DFT results

According to MACE-MPA-0 (machine-learned potential), tetragonal HfTiNi₂Si₂ (space group P4̄m2) has an alloy formation enthalpy from the F4̄3m parent compounds TiNiSi and HfNiSi of 3.035 meV/atom.